Ba2ScVO6 (Fm-3m), gap: HSE06, wavelength: 589, thickness: 500 | an independent-particle absorption spectrum (r2SCAN+rVV10, shifted to HSE06's gap) | Abbe number (νd) 9.5
rhombohedral Na3Lu5Au2O10 (R-3m, #166), gap: HSE06, wavelength: 589, thickness: 500 | an independent-particle absorption spectrum (r2SCAN, shifted to HSE06's gap) | Abbe number (νd) 16.9
monoclinic LuYO3 (Cm, #8), gap: HSE06, wavelength: 589, thickness: 500 | an independent-particle absorption spectrum (r2SCAN, shifted to HSE06's gap) | Abbe number (νd) 48.9
LiLuOF2 (P21/c), gap: HSE06, wavelength: 589, thickness: 500 | an independent-particle absorption spectrum (r2SCAN, shifted to HSE06's gap) | Abbe number (νd) 67.0
RbBr3 (I4/mcm), gap: HSE06, wavelength: 589, thickness: 500 | an independent-particle absorption spectrum (r2SCAN+rVV10, shifted to HSE06's gap) | Abbe number (νd) 3.2
orthorhombic TlMgPS4 (I222, #23), gap: HSE06, wavelength: 589, thickness: 500 | an independent-particle absorption spectrum (r2SCAN+rVV10, shifted to HSE06's gap) | Abbe number (νd) 17.1
goethite (FeO(OH)) (Pnma, #62), gap: HSE06, wavelength: 589, thickness: 500 | an independent-particle absorption spectrum (r2SCAN, shifted to HSE06's gap) | Abbe number (νd) 14.2